K3Sr2Cl7 (space group I4/mmm) was studied in r2SCAN+rVV10, where its electron density-of-states effective mass equals 0.50 m₀, its conduction band effective density of states N_c at 300 K equals 9e+18 per cm³, its energy separation between the two lowest conduction bands equals 0.75 eV, its hole mass equals 8.6 m₀, its m*_DOS,h equals 9.1 m₀ and its valence-band effective DOS at 300 K equals 6.8e+20 per cm³.
C22H42N4NiO6 (space group P-1) was studied in r2SCAN+rVV10, where its electron density-of-states effective mass equals 7.8 m₀, its conduction band effective density of states N_c at 300 K equals 5.5e+20 per cm³, its spacing of the two lowest conduction bands in the spin channel of the CBM equals 0.51 eV, its energy distance to the bottom of the conduction band of opposite spin equals 1.07 eV, its hole mass equals 27 m₀ and its m*_DOS,h equals 7.9 m₀.
Within r2SCAN+rVV10, Tl2SmErS4 (space group P2/m) is found to have an electron density-of-states effective mass of 1.3 m₀, a conduction band effective density of states N_c at 300 K of 3.7e+19 per cm³, an energy separation between the two lowest conduction bands of 0.01 eV, a hole mass of 0.36 m₀, a m*_DOS,h of 0.39 m₀ and a valence-band effective DOS at 300 K of 6.2e+18 per cm³.
Within DFT (r2SCAN), Fr₂AgInF₆ (space group Fm3̄m) is found to have an electron density-of-states effective mass of 0.41 m₀, a conduction band effective density of states N_c at 300 K of 6.5e+18 per cm³, an energy separation between the two lowest conduction bands of 3.81 eV, a hole mass of 2.7 m₀, a m*_DOS,h of 12 m₀ and a valence-band effective DOS at 300 K of 1e+21 per cm³.
Within DFT (r2SCAN), Ba₂NdPaO₆ (space group Fm3̄m) is found to have an electron density-of-states effective mass of 39 m₀, a conduction band effective density of states N_c at 300 K of 6.1e+21 per cm³, an energy separation between the two lowest conduction bands of 0.27 eV, a hole mass of 0.93 m₀, a m*_DOS,h of 12 m₀ and a valence-band effective DOS at 300 K of 1.1e+21 per cm³.
Within r2SCAN+rVV10, RbLiPu₂Se₄ (space group Cmcm) is found to have an electron density-of-states effective mass of 9.9 m₀, a conduction band effective density of states N_c at 300 K of 7.8e+20 per cm³, a spacing of the two lowest conduction bands in the spin channel of the CBM of 0.00 eV, a hole mass of 3.9 m₀, a m*_DOS,h of 3.5 m₀ and a valence-band effective DOS at 300 K of 1.6e+20 per cm³.
Within r2SCAN+U, Sr₂NbMoO₆ (space group C2/m) is found to have an electron density-of-states effective mass of 1.8 m₀, a conduction band effective density of states N_c at 300 K of 5.9e+19 per cm³, a spacing of the two lowest conduction bands in the spin channel of the CBM of 0.51 eV, a hole mass of 2.5 m₀, a m*_DOS,h of 4.2 m₀ and a valence-band effective DOS at 300 K of 2.1e+20 per cm³.
Within r2SCAN+rVV10, C₁₂H₈MnN₆O₅ (space group P1̄) is found to have an electron density-of-states effective mass of 5.1 m₀, a conduction band effective density of states N_c at 300 K of 2.9e+20 per cm³, a spacing of the two lowest conduction bands in the spin channel of the CBM of 0.14 eV, a m*_DOS,h of 18 m₀, a valence-band effective DOS at 300 K of 1.9e+21 per cm³ and an E(VB) − E(VB−1) in the spin channel of the valence-band maximum of 0.13 eV.
Within DFT (r2SCAN), Na₂Ni₂PaS₄ (space group C2/m) is found to have an electron density-of-states effective mass of 3.4 m₀, a conduction band effective density of states N_c at 300 K of 1.6e+20 per cm³, a spacing of the two lowest conduction bands in the spin channel of the CBM of 0.36 eV, a hole mass of 2.8 m₀, a m*_DOS,h of 7.6 m₀ and a valence-band effective DOS at 300 K of 5.3e+20 per cm³.
Na₃Bi₂VSe₆ (space group C2/m) was studied in r2SCAN+rVV10, where its electron density-of-states effective mass equals 4.7 m₀, its conduction band effective density of states N_c at 300 K equals 2.6e+20 per cm³, its spacing of the two lowest conduction bands in the spin channel of the CBM equals 0.98 eV, its energy distance to the bottom of the conduction band of opposite spin equals 1.21 eV, its hole mass equals 0.87 m₀ and its m*_DOS,h equals 0.97 m₀.
LiSr₂(CN₂)Br₃ (space group Fd3̄m) was studied in DFT (r2SCAN), where its electron density-of-states effective mass equals 0.38 m₀, its conduction band effective density of states N_c at 300 K equals 6e+18 per cm³, its energy separation between the two lowest conduction bands equals 0.31 eV, its hole mass equals 7.2 m₀, its m*_DOS,h equals 13 m₀ and its valence-band effective DOS at 300 K equals 1.2e+21 per cm³.
NaCuRhF6 (space group P42nm) was studied in DFT (r2SCAN), where its electron density-of-states effective mass equals 9.6 m₀, its conduction band effective density of states N_c at 300 K equals 7.5e+20 per cm³, its spacing of the two lowest conduction bands in the spin channel of the CBM equals 0.00 eV, its hole mass equals 11 m₀, its m*_DOS,h equals 14 m₀ and its valence-band effective DOS at 300 K equals 1.3e+21 per cm³.
alpha-Sr₂Cu(BO₃)₂ was studied in DFT (r2SCAN), where its electron density-of-states effective mass equals 7.8 m₀, its conduction band effective density of states N_c at 300 K equals 5.5e+20 per cm³, its spacing of the two lowest conduction bands in the spin channel of the CBM equals 0.00 eV, its energy distance to the bottom of the conduction band of opposite spin equals 2.50 eV, its hole mass equals 3.2 m₀ and its m*_DOS,h equals 1.9 m₀.
Within r2SCAN+rVV10, TaC₂H₆SeCl₅ (space group Cmc2₁) is found to have an electron density-of-states effective mass of 13 m₀, a conduction band effective density of states N_c at 300 K of 1.2e+21 per cm³, an energy separation between the two lowest conduction bands of 0.00 eV, a hole mass of 3.4 m₀, a m*_DOS,h of 4.5 m₀ and a valence-band effective DOS at 300 K of 2.4e+20 per cm³.
Within DFT (r2SCAN), SrRuF₆ (space group R3̄m) is found to have an electron density-of-states effective mass of 14 m₀, a conduction band effective density of states N_c at 300 K of 1.3e+21 per cm³, a spacing of the two lowest conduction bands in the spin channel of the CBM of 0.00 eV, a hole mass of 26 m₀, a m*_DOS,h of 15 m₀ and a valence-band effective DOS at 300 K of 1.5e+21 per cm³.
LuCuO₃ (space group Pnma) was studied in DFT (r2SCAN), where its electron density-of-states effective mass equals 2.4 m₀, its conduction band effective density of states N_c at 300 K equals 9.1e+19 per cm³, its energy separation between the two lowest conduction bands equals 0.04 eV, its hole mass equals 3.5 m₀, its m*_DOS,h equals 6.5 m₀ and its valence-band effective DOS at 300 K equals 4.2e+20 per cm³.
CsK₂IrO₂ (space group Pnnm) was studied in r2SCAN+rVV10, where its electron density-of-states effective mass equals 18 m₀, its conduction band effective density of states N_c at 300 K equals 1.9e+21 per cm³, its spacing of the two lowest conduction bands in the spin channel of the CBM equals 0.00 eV, its hole mass equals 43 m₀, its m*_DOS,h equals 25 m₀ and its valence-band effective DOS at 300 K equals 3.2e+21 per cm³.
Within r2SCAN+rVV10, SiH₂Se (space group Pnna) is found to have an electron density-of-states effective mass of 1.1 m₀, a conduction band effective density of states N_c at 300 K of 3.1e+19 per cm³, an energy separation between the two lowest conduction bands of 0.05 eV, a hole mass of 1.0 m₀, a m*_DOS,h of 1.1 m₀ and a valence-band effective DOS at 300 K of 2.8e+19 per cm³.
K₂ThGeTe₄ (space group P2/m) was studied in r2SCAN+rVV10, where its electron density-of-states effective mass equals 1.5 m₀, its conduction band effective density of states N_c at 300 K equals 4.5e+19 per cm³, its energy separation between the two lowest conduction bands equals 0.50 eV, its hole mass equals 1.3 m₀, its m*_DOS,h equals 4.8 m₀ and its valence-band effective DOS at 300 K equals 2.6e+20 per cm³.
Within r2SCAN+rVV10, CsRbYb2P2 (space group P4mm) is found to have an electron density-of-states effective mass of 0.54 m₀, a conduction band effective density of states N_c at 300 K of 9.8e+18 per cm³, an energy separation between the two lowest conduction bands of 0.23 eV and an energy offset between the first and second valence bands of 0.00 eV.
Within r2SCAN+rVV10, C₁₄H₁₉BO₄ (space group P2₁) is found to have an electron density-of-states effective mass of 11 m₀, a conduction band effective density of states N_c at 300 K of 9.4e+20 per cm³, an energy separation between the two lowest conduction bands of 0.00 eV, a hole mass of 43 m₀, a m*_DOS,h of 22 m₀ and a valence-band effective DOS at 300 K of 2.5e+21 per cm³.
MnGaTeO6 (space group C2/c) was studied in r2SCAN+U, where its electron density-of-states effective mass equals 1.6 m₀, its conduction band effective density of states N_c at 300 K equals 5e+19 per cm³, its spacing of the two lowest conduction bands in the spin channel of the CBM equals 0.52 eV, its energy distance to the bottom of the conduction band of opposite spin equals 1.91 eV, its hole mass equals 1.7 m₀ and its m*_DOS,h equals 1.4 m₀.
Within DFT (r2SCAN), Tl₃Cd₂F₇ (space group I4/mmm) is found to have an electron density-of-states effective mass of 2.7 m₀, a conduction band effective density of states N_c at 300 K of 1.1e+20 per cm³, an energy separation between the two lowest conduction bands of 0.16 eV, a hole mass of 2.7 m₀, a m*_DOS,h of 6.7 m₀ and a valence-band effective DOS at 300 K of 4.3e+20 per cm³.
C₂₂H₂₄CuN₁₄O₆ (space group P1̄) was studied in r2SCAN+rVV10, where its electron density-of-states effective mass equals 12 m₀, its conduction band effective density of states N_c at 300 K equals 1e+21 per cm³, its spacing of the two lowest conduction bands in the spin channel of the CBM equals 0.95 eV, its energy distance to the bottom of the conduction band of opposite spin equals 0.95 eV, its hole mass equals 38 m₀ and its m*_DOS,h equals 11 m₀.
NbVO₄ (space group P2₁/c) was studied in r2SCAN+U, where its electron density-of-states effective mass equals 11 m₀, its conduction band effective density of states N_c at 300 K equals 9.2e+20 per cm³, its spacing of the two lowest conduction bands in the spin channel of the CBM equals 0.00 eV, its hole mass equals 14 m₀, its m*_DOS,h equals 13 m₀ and its valence-band effective DOS at 300 K equals 1.2e+21 per cm³.
langbeinite-type Cs₂Mg₂W₃O₁₂ was studied in DFT (r2SCAN), where its electron density-of-states effective mass equals 1.8 m₀, its conduction band effective density of states N_c at 300 K equals 6.2e+19 per cm³, its energy separation between the two lowest conduction bands equals 0.04 eV, its hole mass equals 22 m₀, its m*_DOS,h equals 19 m₀ and its valence-band effective DOS at 300 K equals 2e+21 per cm³.
Within DFT (r2SCAN), Sr₂GaVO₆ (space group Fm3̄m) is found to have an electron density-of-states effective mass of 5.1 m₀, a conduction band effective density of states N_c at 300 K of 2.9e+20 per cm³, an energy separation between the two lowest conduction bands of 0.29 eV, a hole mass of 1.8 m₀, a m*_DOS,h of 5.1 m₀ and a valence-band effective DOS at 300 K of 2.9e+20 per cm³.
SmMn(SeO₃)₂Cl (space group P1̄) was studied in r2SCAN+U, where its electron density-of-states effective mass equals 4.8 m₀, its conduction band effective density of states N_c at 300 K equals 2.6e+20 per cm³, its spacing of the two lowest conduction bands in the spin channel of the CBM equals 0.20 eV, its energy distance to the bottom of the conduction band of opposite spin equals 0.01 eV, its hole mass equals 11 m₀ and its m*_DOS,h equals 6.6 m₀.
KTcBr₅ (space group P1̄) was studied in r2SCAN+rVV10, where its electron density-of-states effective mass equals 3.3 m₀, its conduction band effective density of states N_c at 300 K equals 1.5e+20 per cm³, its spacing of the two lowest conduction bands in the spin channel of the CBM equals 0.03 eV, its hole mass equals 2.9 m₀, its m*_DOS,h equals 3.9 m₀ and its valence-band effective DOS at 300 K equals 1.9e+20 per cm³.
HgZrI₂ (space group R3m) was studied in r2SCAN+rVV10, where its electron density-of-states effective mass equals 2.3 m₀, its conduction band effective density of states N_c at 300 K equals 8.5e+19 per cm³, its energy separation between the two lowest conduction bands equals 0.71 eV, its hole mass equals 0.66 m₀, its m*_DOS,h equals 2.2 m₀ and its valence-band effective DOS at 300 K equals 8.4e+19 per cm³.
Within r2SCAN+rVV10, CH₄EuNaO₇P₂ (space group P2₁/c) is found to have an electron density-of-states effective mass of 16 m₀, a conduction band effective density of states N_c at 300 K of 1.6e+21 per cm³, a spacing of the two lowest conduction bands in the spin channel of the CBM of 0.00 eV, an energy distance to the bottom of the conduction band of opposite spin of 3.88 eV, a hole mass of 39 m₀ and a m*_DOS,h of 13 m₀.
ZnCoO3 (space group P-1) was studied in r2SCAN+U, where its electron density-of-states effective mass equals 5.0 m₀, its conduction band effective density of states N_c at 300 K equals 2.8e+20 per cm³, its spacing of the two lowest conduction bands in the spin channel of the CBM equals 0.30 eV, its hole mass equals 2.4 m₀, its m*_DOS,h equals 4.3 m₀ and its valence-band effective DOS at 300 K equals 2.2e+20 per cm³.